According to optB88-vdW, ordered Hf₀.₅Ti₀.₅NBr₀.₅Cl₀.₅ [No. 6] has an enthalpy of mixing ΔH_mix from the P21/m end members HfTiN₂Cl₂ and HfTiN₂Br₂ of 2.083 meV per atom.

According to PBE+D3(BJ), Hf2Ti2N4Br3Cl [Pm] has an enthalpy of mixing ΔH_mix from the P21/m end members HfTiN₂Cl₂ and HfTiN₂Br₂ of -3.102 meV per atom.